DFT results

r2SCAN+rVV10 with HSE06 band edges run on MgZnSe2 [Pna21], Li on Zn's site (remark: further charges may be stable) finished: emission width at 300 K (electron capture at charge 0) = 0.41 eV
r2SCAN+rVV10 with HSE06 band edges run on In2GeSe [I-42d], Mg on In's site, in the growth that favours it most finished: formation energy with Fermi level at valence band top (charge 0) = 1.80 eV, formation energy with Fermi level at valence band top (charge -1) = 1.95 eV
hybrid DFT (HSE06) run on Sn₀.₆₃₆Zr₀.₃₆₄Se₂ [P3̄m1, trigonal], chemically disordered alloy finished: calculated band gap with spin-orbit coupling = 0.75 eV
DFT (r2SCAN) run on intermetallic Cu₃Sn [P6₃/mmc, hexagonal], Al at infinite dilution (remark: it replaces Sn) finished: heat of solution at saturation = 0.12 eV, change of volume = -7.2 Å³ per solute atom
r2SCAN+rVV10 with HSE06 band edges run on ordered AgInTe₀.₅Se₁.₅ [C2, monoclinic], Te_{Se}, site 4c at 0.25 0.27 0.74, in the growth that favours it most finished: formation energy with Fermi level in mid gap = 0.03 eV
DFT (r2SCAN) run on Y3ScAg4 [P4/mmm], (001) surface, ending in Ag over Y and Ag finished: work function = 3.9 eV
DFT (r2SCAN) run on Gd₂GeO₅(100) surface [Pnma, orthorhombic], top layer Ge, then O, a half layer of O, a half layer of O and Gd finished: outer atoms move out from slab middle (Ge) = -0.07 Å
DFT (r2SCAN) run on TlCuHfS₃ (thallium copper hafnium sulfide) [Cmcm, orthorhombic], (021) surface plane, top layer Cu, then S, from the bulk band edges finished: electron affinity = 3.6 eV